formula & case & theory & remark & result \\
\hline
OH-terminated m-ZrO$_2$(001) (7.5 bridging OH nm⁻²) & N atom (in C8H26HfN4; bonded to H, 2 C and Hf; donating an H bond to O) of reacted Hf(NMe2)4 (turned into C8H26HfN4 (with H2 from the slab, on O)), coverage 0.93 per nm² & PBEsol ΔSCF on r²SCAN+rVV10 geometries & not checked against measurements; other products may be lower & core-level N 1s binding-energy shift (relative to N bonded to 2 C and Hf in gaseous Hf(NMe2)4) 1.43 eV \\
bare Ge(100), with buckled dimers (p(2×2)) & N atom (bonded to 2 C and Hf; one of 2 alike) of intact adsorbed Hf(NMe2)4, coverage 0.78 per nm² & HSE06 ΔSCF on r²SCAN+rVV10 geometries & not checked against measurements & core-level N 1s binding-energy shift (relative to N bonded to 2 C and Hf in gaseous Hf(NMe2)4) 0.02 eV \\
wurtzite AlN & Au on the Al site (Au$_{\mathrm{Al}}$), charge -2, atom: N with 3 Al at 1.82 Å and 1 Au at 2.21 Å, 2.2 Å from the defect & r²SCAN ΔSCF & such values missed their lab check & core-level N 1s binding-energy shift (relative to the perfect crystal) -1.57 eV; initial-state part of the N 1s shift (relative to the perfect crystal) -1.22 eV; final-state (screening) part of the N 1s shift (relative to the perfect crystal) -0.35 eV \\
α-cristobalite SiO2(101) with 4.9 NH2 per nm² & N atom (in C6H18N3Sn; bonded to 2 C and Sn; one of 3 alike) of the adsorbed product of the step N-H* + Sn(NMe2)4 → N-Sn(NMe2)3* + HNMe2, coverage 0.61 per nm² & PBEsol ΔSCF on r²SCAN+rVV10 geometries & not checked against measurements; one of several forms of this termination; the surface is metastable, as it has a lower form; the product may have lower forms & core-level N 1s binding-energy shift (relative to N bonded to 2 C and Sn in gaseous Sn(NMe2)4) -0.91 eV \\
pristine rhodium (111) substrate & N atom (bonded to 2 C and Hf, and to Rh of the surface; one of 2 alike) of intact adsorbed HfCp(NMe2)3, coverage 1.01 per nm² & r²SCAN ΔSCF on r²SCAN+rVV10 geometries & not checked against measurements; partly dissociated, with a bond stretched by over 18% & core-level N 1s binding-energy shift (relative to N bonded to 2 C and Hf in gaseous HfCp(NMe2)3, a mean over 3 such atoms, after adding the adsorbate-free surface's work function) 0.90 eV; initial-state part of the N 1s shift (relative to N bonded to 2 C and Hf in gaseous HfCp(NMe2)3, a mean over 3 such atoms, after adding the adsorbate-free surface's work function) 3.17 eV; final-state (screening) part of the N 1s shift (relative to N bonded to 2 C and Hf in gaseous HfCp(NMe2)3, a mean over 3 such atoms, after adding the adsorbate-free surface's work function) -2.27 eV \\
pseudomorphic Al$_{0.25}$Ga$_{0.75}$N/GaN(0001) & N atom (bonded to 1 Al at 1.90 Å and 3 Ga at 1.94 to 1.98 Å; 3.2 Å from the defect's centre; 1.0 Å into the Al0.25Ga0.75N from the interface at the Ga face (0001) of GaN) at an N vacancy (charge +1; 1.0 Å into the Al0.25Ga0.75N from the interface at the Ga face (0001) of GaN) in a stack & PBEsol ΔSCF on HSE06 geometries & atoms' shifts narrowly missed their lab check; one small model of the interface; the alloy is an ordered stand-in; includes this model's interface dipole & core-level N 1s binding-energy shift (relative to the mean line inside the GaN without the defect) 0.35 eV; initial-state part of the N 1s shift (relative to the mean line inside the GaN without the defect) 0.33 eV; final-state (screening) part of the N 1s shift (relative to the mean line inside the GaN without the defect) 0.02 eV \\
amorphous InGaZnO4 with 6.9 OH per nm² & N atom (in C4H12HfN2; bonded to 2 C and Hf) of the adsorbed product of the step O-H* + O-Hf(NMe2)3* → (O)2Hf(NMe2)2* + HNMe2 (earlier: Hf(NMe2)4 binds at O-H and loses NMe2 as HNMe2), coverage 0.86 per nm² & PBEsol ΔSCF on r²SCAN+rVV10 geometries & not checked against measurements; one small patch, and a learned potential made the glass; the surface is metastable, as it has a lower form; the product may have lower forms & core-level N 1s binding-energy shift (relative to N bonded to 2 C and Hf in gaseous Hf(NMe2)4) -0.72 eV \\
hexagonal GaN & Ca–vacancy defect pair (Ca$_{\mathrm{Ga}}$–V$_{\mathrm{N}}$), charge 0, atom: N with 3 Ga at 1.89 to 1.90 Å and 1 Ca at 2.22 Å, 2.2 Å from the defect & PBEsol ΔSCF on r²SCAN geometries & such values missed their lab check & core-level N 1s binding-energy shift (relative to the perfect crystal) -0.87 eV \\
Si$_3$N$_4$/GaN stack with interfaces on the polar GaN faces & N atom (bonded to 3 Si at 1.75 to 1.86 Å; 3.3 Å from the defect's centre; 2.8 Å into the amorphous Si3N4 from the interface at the N face (000-1) of GaN) at interstitial H (charge +1; 0.2 Å into the amorphous Si3N4 from the interface at the N face (000-1) of GaN) in a stack & r²SCAN ΔSCF on HSE06 geometries & atoms' shifts narrowly missed their lab check; one small model of the interface; includes this model's interface dipole & core-level N 1s binding-energy shift (relative to the mean line inside the GaN without the defect) 0.93 eV \\
OH-terminated m-HfO$_2$(001) (7.6 bridging OH nm⁻²) & N atom (in C2H6HfN; bonded to 2 C and Hf) of the adsorbed product of the step O-H* + (O)2Hf(NMe2)2* → (O)3Hf(NMe2)* + HNMe2 (earlier: Hf(NMe2)4 binds at O-H and loses NMe2 as HNMe2, then the grafted group loses NMe2 as HNMe2 to another O-H), coverage 0.95 per nm² & PBEsol ΔSCF on r²SCAN+rVV10 geometries & not checked against measurements; the product may have lower forms & core-level N 1s binding-energy shift (relative to N bonded to 2 C and Hf in gaseous Hf(NMe2)4) -0.65 eV \\
Ru(0001), with a quarter layer of O in hcp hollows (2×2) & N atom (in C8H20N2Si; bonded to H, C and Si) of reacted SiH2(NHtBu)2 (split into C8H20N2Si (on O and Ru) and 2 × H (on Ru)), coverage 0.57 per nm² & RPBE ΔSCF on r²SCAN+rVV10 geometries & not checked against measurements; other products may be lower & core-level N 1s binding-energy shift (relative to N bonded to H, C and Si in gaseous SiH2(NHtBu)2, after adding the adsorbate-free surface's work function) -0.79 eV \\
β-Si3N4(0001) with 6.0 OH and 6.0 NH per nm² & N atom (in C11H24N3Zr; bonded to H, 2 C and Zr) of reacted ZrCp(NMe2)3 (turned into C11H24N3Zr (with H from the slab, on O)), coverage 0.67 per nm² & PBEsol ΔSCF on r²SCAN+rVV10 geometries & not checked against measurements; the surface is metastable, as it has a lower form; other products may be lower & core-level N 1s binding-energy shift (relative to N bonded to 2 C and Zr in gaseous ZrCp(NMe2)3, a mean over 3 such atoms) 2.15 eV \\
hexagonal BN & B–B defect pair (B$_{\mathrm{N}}$–B$_{\mathrm{N}}$), at the measured lattice, charge 0, atom: N with 3 B at 1.39 to 1.42 Å, 2.5 Å from the defect & PBEsol ΔSCF on r²SCAN geometries & such values missed their lab check & core-level N 1s binding-energy shift (relative to the perfect crystal) -0.74 eV \\
Si$_3$N$_4$/Al$_{0.25}$Ga$_{0.75}$N stack with interfaces on the polar Al$_{0.25}$Ga$_{0.75}$N faces & N atom (bonded to 2 Al at 1.76 to 1.83 Å and 1 Ga at 1.89 Å; 2.8 Å from the defect's centre; 1.2 Å into the Al0.25Ga0.75N from the interface at the N face (000-1) of Al0.25Ga0.75N) at an N vacancy (charge +3; 3.3 Å into the Al0.25Ga0.75N from the interface at the N face (000-1) of Al0.25Ga0.75N) in a stack & HSE06 ΔSCF & atoms' shifts narrowly missed their lab check; one small model of the interface; not converged with the cell's size & core-level N 1s binding-energy shift (relative to the mean line inside the Al0.25Ga0.75N without the defect) -0.11 eV \\